HSE06-D3(BJ)//r²SCAN+rVV10 gives the reaction O-H* + SiH3(NEt2) → O-SiH3* + HNEt2 (first ligand exchange) on α-cristobalite SiO2(101) with 4.9 single silanols per nm² (1.63 nm² cell) a calculated E_gap (thin slab, incl. surface states, before reaction) of 7.75 eV, an ε_HOMO of the starting slab relative to the vacuum level of -9.19 eV, a lowest unoccupied eigenvalue of the slab prior to the step (E_vac = 0) of -1.44 eV, a calculated electronic gap of the thin slab model with its surface states in the TS structure of 6.65 eV, a calculated electronic gap of the thin slab model with its surface states following the reaction and release of any volatile product of 7.59 eV and an E_HOMO − E_vac of the slab after the reaction step with any gaseous product removed of -8.89 eV.